hydrogen-passivated Ge(100)-2×1 surface with one hydrogen atom on each dimer atom, etch step (*Ge)2(*GeH)Ge(OH) + H2O(g) + NH3(g) → (*Ge)(*GeH)Ge(OH)2 + *GeH + NH3(g) (H2O breaking the Ge-Ge back bond, with NH3 as the proton's relay), periodic slab with a lateral area of 1.28 nm²
functional: r2SCAN+rVV10
newly formed Ge–O bond distance in the product state: 1.79 angstrom
newly formed Ge–H bond distance in the product state: 1.54 angstrom

Si2CN4 in Aea2, orthorhombic, La dopant on a Si site, Δμi = 0 for all elements, relative to the elemental phases
functional: r2SCAN with HSE06 band edges
remark: not converged with the cell's size; not checked against measurements
defect formation energy with EF halfway between the VBM and CBM: 0.21 eV
stable charge state q at midgap EF: -1 e

SiO2 on 4H-SiC(11-20), Si atom (bonded to 4 C at 1.87 to 1.93 Å; 3.0 Å from the defect's centre; 3.8 Å into the 4H-SiC from the interface) at a Si vacancy (charge +1; spin moment 1 μB; 2.2 Å into the 4H-SiC from the interface) in a stack
functional: HSE06 ΔSCF
remark: atoms' shifts narrowly missed their lab check; one small model of the interface; the mean of any spin-split line; includes a wider rearrangement of the stack; atoms move off their sites; the frozen core made Si's shifts 12% too large in test molecules
Si 2p core-level shift relative to the same atom in the defect-free structure: 0.50 eV

gas-phase protolysis Ru(CH3)Cp(CO)2 + CH3OH → Ru(CH3O)(CH3)(CO)2 + CpH
functional: transition-state theory with Eckart tunneling on ωB97M-V//ωB97X-D3(BJ)
remark: this method missed its lab check on rates
log₁₀[k∞(100 °C)/(cm³ molec⁻¹ s⁻¹)]: -34.4
log₁₀[k∞(200 °C)/(cm³ molec⁻¹ s⁻¹)]: -30.0
log₁₀[k∞(300 °C)/(cm³ molec⁻¹ s⁻¹)]: -27.2
log₁₀[k∞(400 °C)/(cm³ molec⁻¹ s⁻¹)]: -25.2

model 2 of the a-SiO2/a-InGaZnO4 interface with a nearby oxygen vacancy, 1.8 Å into the amorphous SiO2 from interface 1, total charge 0, reaction: among the atoms of Si-Si + NH3, a step that breaks Si-H and N-H and forms Si-H and N-H
functional: HISS
remark: one path at one site in one model; only one step of a longer route, starting from an intermediate; not checked against measurements
energy of the initial state with respect to the neutral site plus free NH3: -2.40 eV
energy of the final state with respect to the neutral site plus free NH3: -2.40 eV

a-InGaZnO (In:Ga:Zn = 3:1:1), O atom (bonded to 4 In at 2.05 to 2.31 Å), non-defective cell, melt-quench realization 5
functional: r2SCAN
remark: such values missed their lab check; a learned potential made the glass
¹⁷O C_Q: 2.08 MHz
quadrupolar asymmetry parameter ηQ: 0.65

Al7BN8 in Cm, monoclinic, Cr dopant on a B site, ordered phase of the alloy
functional: DD-RSH-CAM
remark: less sure for a partly filled d or f shell; this method missed its lab check
E(+/0) - E_VBM: 1.91 eV
donor ionization energy (+/0): 3.98 eV
acceptor ionization energy (0/−): 3.35 eV
E_CBM - E(0/−): 2.55 eV

wurtzite ZnO with Be on 8.33% of the cation sites, (0001) film at +3% biaxial strain, one quasi-random Zn44Be4O48 cell, uniform polarization reversal through the layered hexagonal structure
functional: r2SCAN+rVV10
transition-state volume per cation: 21.62 Å³
(c/a)_TS: 1.423
calculated band gap (at the transition state): 1.65 eV

amorphous HfAl2O5, reaction Al-O + H2 → Al-H + H-O of one molecule with one Al-O bond, at one 1.79 Å bond picked as typical, with the attacked Al bonded to 4 O, and the leaving O to 1 Al and 2 Hf at angles of 120° and 128° to the bond
functional: PBE0-D3(BJ) on r2SCAN+rVV10 geometries
remark: not checked against measurements; a learned potential made the glass; the search is unsure in glasses with a metal
E(pre-reaction complex) − E(empty glass) − E(free molecule): 0.17 eV

the reaction Si2H6* → SiH3SiH2* + H* on Si-terminated Mo3Si(110) precovered with 5.9 I per nm², 1.35 nm² cell
functional: r2SCAN+rVV10//rev-vdW-DF2
remark: the same calculation in rev-vdW-DF2 missed its lab check on clean surfaces' barriers; getting through the layer probably has a higher barrier; it binds differently on the clean surface
transition-state energy relative to that on the clean surface, both referenced to the gas phase: 1.58 eV

monoclinic ZrO2 in P21/c, monoclinic, Mo dopant on a Zr site, charge -1, spin 3/2, about C1 symmetry, nucleus: O with 3 Zr at 2.09 to 2.16 Å, 2.73 Å from the atom with the most spin
functional: HSE06
integrated p spin density inside the atomic PAW sphere: 0.022 electrons

4H-SiC(11-20) + 14.9 HF/nm² (adsorbed on the bare surface), lateral cell area of 1.07 nm²
functional: rev-vdW-DF2//r2SCAN+rVV10
remark: a rebuilt layer, which a real surface needn't reach; r2SCAN+rVV10 missed its lab check on level shifts
vacuum level shift relative to the unmodified surface, referenced to the electrostatic potential deep in the slab: 0.42 eV

α-cristobalite SiO2 (101) with a trimethylsiloxy grafting density of 2.4 nm⁻² and a surface OH density of 2.4 nm⁻², O atom (in a molecule with no bond to the surface; bonded to C; accepting an H bond from O) of intact adsorbed benzaldehyde, adsorption density 0.61 nm⁻²
functional: HSE06 ΔSCF on r2SCAN+rVV10 geometries
remark: not checked against measurements; one of several forms of this termination; at best metastable, as a reacted form is lower
core-level O 1s binding-energy shift (relative to O bonded to C in gaseous benzaldehyde): -0.34 eV

melt-quenched amorphous InGaZnO4 (quench rate 3 K/ps), 16 O atoms (those within 4 Å of the defect) at an O vacancy with one H 2.4 Å away (charge -1; as H on metal; the missing O was bonded to 2 Ga and 1 Zn; the metals nearest to the vacant site are Zn at 1.4 Å, Ga at 1.4 Å, Ga at 2.0 Å, Zn at 3.4 Å and Zn at 3.7 Å)
functional: r2SCAN
remark: not checked against measurements; a learned potential made the glass; it may ionize in a larger cell; metals trap two of the electrons, and in HSE06 such forms are almost never as stable as charge +1; without the cell's charged background, about 0.2 eV higher per unit of positive charge
mean initial-state O 1s core-level shift (CLS) in binding energy vs. the same atoms without the defect: -0.11 eV

amorphous In-Ga-O with In:Ga = 2:1, O atom (bonded to 3 In and 1 Ga; 3.96 Å from the defect) at interstitial H (charge +1; as a hydroxyl; nearest metals Ga at 2.4 Å, In at 2.6 Å, Ga at 2.8 Å, Ga at 2.9 Å and In at 3.0 Å)
functional: HSE06 on r2SCAN geometries
remark: such values missed their lab check; a learned potential made the glass; the sign means little, as η is near 1
¹⁷O C_Q: -2.03 MHz

the aqueous conversion of [Cu(C2H4NO2)(H2O)] (distorted T-shaped, singlet, ligand bound by 1 O on N and 1 carbonyl O, protonated at amide N) to [Cu(C2H4NO2)(H2O)] (linear, singlet, ligand bound by 1 amide N, protonated at O on N), ligand, in any protonation state: acetohydroxamate
functional: PBE0-D3(BJ)/SMD//B3LYP-D4 with no outer waters
remark: not checked against measurements
standard free energy change ΔG° at 25 °C: -4.4 kJ mol⁻¹

beta-Si3N4, Se dopant on a N site, N 2c site on the threefold axis, -1 charge state, free-carrier scattering neglected, directionally averaged
functional: PBEsol (partly with r2SCAN force constants) + T-matrix and Boltzmann transport
remark: the same calculation in r2SCAN missed its lab check on dopants that give free carriers; the defect's scattering is probably a little low; may not be converged in the phonon mesh; this method makes the pure crystal's conductivity far too high; a defect's relative effect may be much too large
defect concentration for a 10% reduction in lattice thermal conductivity at 300 K: 3.3e+18 cm^-3
defect concentration for a 50% reduction in lattice thermal conductivity at 300 K: 4.9e+19 cm^-3

LiIr3 in Imm2, orthorhombic
functional: r2SCAN + SOC + Boltzmann transport
remark: the same calculation in r2SCAN missed its lab check
electron-phonon resistivity at 673 K along [100]: 25.8 μΩ·cm
phonon-limited electrical resistivity along b at 673 K: 69.1 μΩ·cm
electrical resistivity due to phonon scattering at 673 K, current along c: 53.2 μΩ·cm
ρph,avg at 673 K (average over directions): 41.6 μΩ·cm

amorphous Ga-Zn-O with Ga:Zn = 1:1, O atom (bonded to 1 Ga and 2 Zn; 3.28 Å from the defect) at an O vacancy holding one H (charge +1; as H on metal; the missing O was bonded to 1 Ga and 3 Zn; nearest metals Zn at 1.9 Å, Zn at 1.9 Å, Ga at 2.0 Å, Zn at 2.4 Å and Zn at 3.7 Å)
functional: LAK on r2SCAN geometries
remark: such values missed their lab check; a learned potential made the glass
¹⁷O C_Q: 2.47 MHz

a-InGaZnO (In:Ga:Zn = 5:1:3), O atom (bonded to 2 In and 2 Zn at 1.97 to 2.23 Å), non-defective cell, melt-quench realization 6
functional: r2SCAN
remark: such values missed their lab check; a learned potential made the glass; the sign means little, as η is near 1
¹⁷O C_Q: 1.92 MHz
quadrupolar asymmetry parameter ηQ: 0.95

interstitial O near the interface of amorphous Al2O3 on bixbyite In2O3(001), 0.0 Å into the amorphous Al2O3 from interface 2, bonded to 1 Al + 1 In + 1 O at charge +2, bonded to 4 In at charge -2
functional: r2SCAN
remark: one site in one model; a metastable level in HSE06; the glass itself may hold the carrier; not converged with the cell's size; the same calculation in HSE06 missed its lab check
charge-transition level (+2/+1) above the valence band edge of bixbyite In2O3: 0.58 eV

La,Ti-codoped polar orthorhombic (Pca2_1) Hf0.5Zr0.5O2 with La on 12.5% and Ti on 6.25% of the cation sites and compensating vacancies on 3.12% of the O sites, unstressed, one Hf13Zr13La4Ti2O62 special quasi-random structure, single-domain, long axis labelled 1, positive 3 along the polarization relative to the fluorite parent phase
functional: HSE06
remark: not checked against measurements
stiffness tensor element c44: 65 GPa
stiffness tensor element c55: 53 GPa
stiffness tensor element c66: 80 GPa

cubic Y2O3 in Ia-3, cubic, Al-vacancy pair (Al(Y)–Vac(O)), charge -2, C1 symmetry, local vibrational mode: the 2nd highest of 2, mainly a stretch of O-Al
functional: PBEsol at r2SCAN's lattice
remark: its lab check passed, but had no case like this; may lie within the host's longitudinal optical band
ω_harm: 600 cm-1

ordered Hf0.5Zr0.5O2 in Pc, monoclinic, Sc-Sc pair (Sc(Hf)–Sc(Hf)), 0 charge state, polar o-phase, Hf and Zr ordered on alternate (001) planes
functional: r2SCAN
remark: such values missed their lab check
O 1s binding energy shift from the defect-free crystal in the initial-state approximation, for one atom 3.0 Å from the defect centre (lower value of 2 site types at this distance): -0.13 eV
initial-state O 1s core-level binding energy shift relative to the pristine crystal for an atom 3.0 Å from the defect center (higher value of 2 inequivalent site types at that distance): -0.02 eV
initial-state O 1s core-level binding energy shift relative to the pristine crystal for an atom 3.1 Å from the defect center: -0.03 eV
initial-state O 1s core-level binding energy shift relative to the pristine crystal for an atom 3.7 Å from the defect center: 0.17 eV
initial-state O 1s core-level binding energy shift relative to the pristine crystal for an atom 3.8 Å from the defect center: -0.08 eV
O 1s binding energy shift from the defect-free crystal in the initial-state approximation, for one atom 4.0 Å from the defect centre (lower value of 2 site types at this distance): -0.21 eV